First-principles data

P at the (11-24)[1-100] symmetric tilt grain boundary in hcp Ru, interstitial, 1.55 solute atoms per nm²
functional: LAK + Landauer transport
remark: the same calculation in r2SCAN missed its lab check on pure metals' clean boundaries; may not be converged
ΔRA relative to the clean boundary: -0.069 fΩ m²
resistance-area product: 0.680 fΩ m²
⟨R⟩, average electron reflection probability: 54.6 %
Landauer conductance per unit area: 0.8029 ×10¹⁵ S/m²

the reaction Co(CH2CCH2)(CO)3* → Co(CH2CCH2)(CO)2* + CO* on Co(0001)
functional: rev-vdW-DF2
remark: this method missed its lab check
E$_{TS}$ − E$_{IS}$, with the adsorbed reactant as initial state: 0.15 eV

Ca-substituted polar orthorhombic Hf$_{0.5}$Zr$_{0.5}$O$_{2}$ with Ca on 3.12% of cation sites and 1.56% of the O sites vacant to compensate it, uniform switching with polar-spacer interchange, (001) film, ε$_{biax}$ = -2%, one quasirandom Zr$_{16}$Hf$_{15}$CaO$_{63}$ cell
functional: r2SCAN+rVV10
remark: this method missed its lab check; real films switch at far lower fields
intrinsic E$_{c}$ from the steepest slope of the path (forward): 10.8 MV/cm
E$_{c}$,int from the path's maximum slope, backward direction: 10.3 MV/cm

AlN(0001) with θ(NH$_{2}$) = 0.75 and θ(NH$_{3}$) = 0.25 on top-layer Al, holding the chemisorbed fragment from N-H* + MoOCl$_{4}$ → N-MoOCl$_{3}$* + HCl, reaction MoOCl3* + H2 → MoHOCl2* + HCl, 1.00 nm² surface unit cell
functional: ωB97M-V//r2SCAN+rVV10
remark: not checked against measurements; the polar slab has an unscreened field; the precursor's own reaction is doubtful; the reference surface relaxed to a lower form
activation barrier from the adsorbed state: 1.24 eV
apparent activation energy relative to the separated reactants: 1.12 eV
reaction energy with the products still adsorbed, referenced to the separated reactants: 0.96 eV
reaction energy from the separated reactants to the separated products: 1.19 eV
product desorption energy: 0.23 eV